{"compound": "Ba2Sr2HgMn2O9", "space_group": "P321, trigonal", "method": "r2SCAN+U", "shear modulus G [GPa]": 49, "elastic modulus [GPa]": 126}
{"compound": "RbCl", "space_group": "P6_3/mmc, hexagonal", "expt.": "RbCl (Fm-3m): formation enthalpy = -104.9 kcal/mol (298 K)", "method": "DFT (r2SCAN)", "formation energy [eV atom⁻¹]": -2.20}
{"compound": "ReAl2", "space_group": "P6_222, hexagonal", "method": "DFT (r2SCAN)", "magnetic moment per atom [Bohr magnetons per atom]": 0.00}
{"compound": "AgGeSbSe3", "space_group": "Cc, monoclinic", "method": "DFT (r2SCAN)", "calculated smallest valence-to-conduction band separation at the same k-point [eV]": 1.10}